First-principles data

Ba₄OP₂ (space group Cmce, orthorhombic) / r²SCAN+rVV10 / pressure derivative of the band gap -35.7 meV/GPa / theoretical change in band gap per unit volumetric strain 1.58 eV / theoretical volume deformation potential of the minimum direct band gap 1.58 eV / bulk modulus 44.2 GPa
Ag2MnTi2S6 (space group P-31m) / r2SCAN / pressure derivative of the band gap -57.2 meV/GPa / theoretical change in band gap per unit volumetric strain 3.49 eV / theoretical volume deformation potential of the minimum direct band gap 2.61 eV / volume scaling exponent of the magnetic moment 0.18 / bulk modulus 60.9 GPa
SrSnSe2 (space group Cm) / r²SCAN+rVV10 / pressure derivative of the band gap -128 meV/GPa / theoretical change in band gap per unit volumetric strain 4.89 eV / theoretical volume deformation potential of the minimum direct band gap 4.89 eV / bulk modulus 38.2 GPa
CaMgMo₂O₈ (space group I4̄m2, tetragonal) / r2SCAN / pressure derivative of the band gap -3.2 meV/GPa / theoretical change in band gap per unit volumetric strain 0.28 eV / theoretical volume deformation potential of the minimum direct band gap 0.28 eV / bulk modulus 89.1 GPa
CsRb2TlBr4 (space group P2/m) / r²SCAN+rVV10 / pressure derivative of the band gap -14.6 meV/GPa / theoretical change in band gap per unit volumetric strain 0.24 eV / theoretical volume deformation potential of the minimum direct band gap 0.16 eV / bulk modulus 16.6 GPa
CuGa₃P₂Se₂ (space group P4̄m2, tetragonal) / r2SCAN / pressure derivative of the band gap 75.5 meV/GPa / theoretical change in band gap per unit volumetric strain -5.92 eV / theoretical volume deformation potential of the minimum direct band gap -5.92 eV / bulk modulus 78.5 GPa
AgGaTeS (space group Cc) / r²SCAN+rVV10 / pressure derivative of the band gap 62.7 meV/GPa / theoretical change in band gap per unit volumetric strain -3.62 eV / theoretical volume deformation potential of the minimum direct band gap -3.62 eV / bulk modulus 57.8 GPa
Mo₂SSe₃ (space group P6̄m2, hexagonal) / r²SCAN+rVV10 / pressure derivative of the band gap -16.3 meV/GPa / theoretical change in band gap per unit volumetric strain 0.64 eV / theoretical volume deformation potential of the minimum direct band gap -1.25 eV / bulk modulus 39.3 GPa
Zn2TeSe (space group P3m1) / r²SCAN+rVV10 / pressure derivative of the band gap 34.0 meV/GPa / theoretical change in band gap per unit volumetric strain -1.98 eV / theoretical volume deformation potential of the minimum direct band gap -1.98 eV / bulk modulus 58.3 GPa [experiment: ZnSe0.5Te0.5 (alloy, F-43m): pressure slope of the gap = 76 meV/GPa]
nickel metasilicate (space group C2/c, monoclinic) / r²SCAN+U / pressure derivative of the band gap 21.3 meV/GPa / theoretical change in band gap per unit volumetric strain -2.62 eV / theoretical volume deformation potential of the minimum direct band gap -2.33 eV / volume scaling exponent of the magnetic moment 0.00 / bulk modulus 123 GPa
GaS₉Y₅ (space group P1̄, triclinic) / r²SCAN+rVV10 / pressure derivative of the band gap -64.8 meV/GPa / theoretical change in band gap per unit volumetric strain 3.37 eV / theoretical volume deformation potential of the minimum direct band gap 3.28 eV / bulk modulus 52.0 GPa
C2H7N3O3 (space group Pna21) / r²SCAN+rVV10 / pressure derivative of the band gap -66.2 meV/GPa / theoretical change in band gap per unit volumetric strain 1.43 eV / theoretical volume deformation potential of the minimum direct band gap 0.56 eV / bulk modulus 21.7 GPa
C₁₈H₁₈O₆Zn (space group C2, monoclinic) / r²SCAN+rVV10 / pressure derivative of the band gap -77.2 meV/GPa / theoretical change in band gap per unit volumetric strain 1.09 eV / theoretical volume deformation potential of the minimum direct band gap 0.97 eV / bulk modulus 14.2 GPa
ClO₂PbSb (space group Cmcm, orthorhombic) / r2SCAN / pressure derivative of the band gap -28.6 meV/GPa / theoretical change in band gap per unit volumetric strain 1.46 eV / theoretical volume deformation potential of the minimum direct band gap 1.46 eV / bulk modulus 51.3 GPa
Au₂F₈Mg (space group C2/m, monoclinic) / r²SCAN+rVV10 / pressure derivative of the band gap -36.8 meV/GPa / theoretical change in band gap per unit volumetric strain 1.34 eV / theoretical volume deformation potential of the minimum direct band gap 1.15 eV / bulk modulus 36.5 GPa
La3CuGeSe7 (space group P63) / r²SCAN+rVV10 / pressure derivative of the band gap -14.7 meV/GPa / theoretical change in band gap per unit volumetric strain 0.85 eV / theoretical volume deformation potential of the minimum direct band gap 0.78 eV / bulk modulus 58.1 GPa
zinc diselenite (space group C2/c, monoclinic) / r2SCAN / pressure derivative of the band gap 51.7 meV/GPa / theoretical change in band gap per unit volumetric strain -2.36 eV / theoretical volume deformation potential of the minimum direct band gap -1.02 eV / bulk modulus 45.6 GPa
CrInO₆Sb (space group P4₂nm, tetragonal) / r²SCAN+U / pressure derivative of the band gap 7.7 meV/GPa / theoretical change in band gap per unit volumetric strain -1.63 eV / theoretical volume deformation potential of the minimum direct band gap -1.65 eV / volume scaling exponent of the magnetic moment 0.74 / bulk modulus 213 GPa
F₄In₂Zn (space group I4/mmm, tetragonal) / r2SCAN / pressure derivative of the band gap -125 meV/GPa / theoretical change in band gap per unit volumetric strain 3.63 eV / theoretical volume deformation potential of the minimum direct band gap 3.41 eV / bulk modulus 28.9 GPa
CdMgS₂ (space group Cm, monoclinic) / r2SCAN / pressure derivative of the band gap 55.7 meV/GPa / theoretical change in band gap per unit volumetric strain -3.34 eV / theoretical volume deformation potential of the minimum direct band gap -3.34 eV / bulk modulus 60.0 GPa
O₁₄P₄Rh₂Sr (space group P1̄, triclinic) / r2SCAN / pressure derivative of the band gap 41.5 meV/GPa / theoretical change in band gap per unit volumetric strain -3.46 eV / theoretical volume deformation potential of the minimum direct band gap -2.85 eV / bulk modulus 83.4 GPa
SrPdV2O8 (space group P-3m1) / r2SCAN / pressure derivative of the band gap 18.5 meV/GPa / theoretical change in band gap per unit volumetric strain -1.49 eV / theoretical volume deformation potential of the minimum direct band gap -2.44 eV / bulk modulus 80.6 GPa
Ag₂CdGeTe₄ (space group I4̄, tetragonal) / r²SCAN+rVV10 / pressure derivative of the band gap 44.5 meV/GPa / theoretical change in band gap per unit volumetric strain -2.05 eV / theoretical volume deformation potential of the minimum direct band gap -2.05 eV / bulk modulus 46.0 GPa
AuBrF₆ (space group P2₁, monoclinic) / r²SCAN+rVV10 / pressure derivative of the band gap -63.5 meV/GPa / theoretical change in band gap per unit volumetric strain 1.08 eV / theoretical volume deformation potential of the minimum direct band gap 1.00 eV / bulk modulus 17.1 GPa
C₄H₆FN₃Zn (space group I4̄2d, tetragonal) / r²SCAN+rVV10 / pressure derivative of the band gap -99.1 meV/GPa / theoretical change in band gap per unit volumetric strain 3.86 eV / theoretical volume deformation potential of the minimum direct band gap 3.89 eV / bulk modulus 38.9 GPa
GeInS₃ (space group C2/m, monoclinic) / r²SCAN+rVV10 / pressure derivative of the band gap 10.7 meV/GPa / theoretical change in band gap per unit volumetric strain -0.31 eV / theoretical volume deformation potential of the minimum direct band gap 0.24 eV / bulk modulus 29.0 GPa
AgMnPO4 (space group P-1) / r²SCAN+U / pressure derivative of the band gap 18.5 meV/GPa / theoretical change in band gap per unit volumetric strain -1.32 eV / theoretical volume deformation potential of the minimum direct band gap -1.32 eV / volume scaling exponent of the magnetic moment 0.05 / bulk modulus 71.5 GPa
CrLiMnO₄ (space group Imma, orthorhombic) / r²SCAN+U / pressure derivative of the band gap 2.7 meV/GPa / theoretical change in band gap per unit volumetric strain -0.39 eV / theoretical volume deformation potential of the minimum direct band gap -0.46 eV / volume scaling exponent of the magnetic moment 0.34 / bulk modulus 141 GPa
molybdenum trioxide (space group Cmcm, orthorhombic) / r2SCAN / pressure derivative of the band gap -55.4 meV/GPa / theoretical change in band gap per unit volumetric strain 5.18 eV / theoretical volume deformation potential of the minimum direct band gap 5.51 eV / bulk modulus 93.4 GPa
Cu2HfTe2S (space group C2/m) / r2SCAN / pressure derivative of the band gap -62.4 meV/GPa / theoretical change in band gap per unit volumetric strain 2.94 eV / theoretical volume deformation potential of the minimum direct band gap 2.14 eV / bulk modulus 47.2 GPa
cesium tetrachloromercurate (space group Pnma, orthorhombic) / r²SCAN+rVV10 / pressure derivative of the band gap -70.6 meV/GPa / theoretical change in band gap per unit volumetric strain 0.89 eV / theoretical volume deformation potential of the minimum direct band gap 0.89 eV / bulk modulus 12.6 GPa
lithium zinc iodide (space group Pnma, orthorhombic) / r²SCAN+rVV10 / pressure derivative of the band gap -75.2 meV/GPa / theoretical change in band gap per unit volumetric strain 1.39 eV / theoretical volume deformation potential of the minimum direct band gap 1.44 eV / bulk modulus 18.5 GPa